First-principles data

Within hybrid DFT (HSE06), Cl on O's site in amorphous In-Zn oxide (In:Zn = 2:1) (mean over sites) (remark: a learned potential made the glass; not checked against measurements; only 4 of 8 sites gave a value; a lower hop is often missed; one hop doesn't show how mobile it is; the sites that gave a value needn't be typical) is found to have a lowest single-hop barrier (charge +1, Cl moves to another place) of 1.58 eV.